According to r2SCAN+rVV10, S-adsorbed Al(111) (θ = 10.9 S/nm², initially adsorbate-free surface) (0.83 nm² supercell) (remark: a rebuilt layer, which a real surface needn't reach; from a provisional projection) has an average ICOHP of the S-Al bonds for added S coordinated to 3 Al of -4.85 eV and a mean ICOBI per S–Al bond, added S with 3 Al neighbors of 0.71.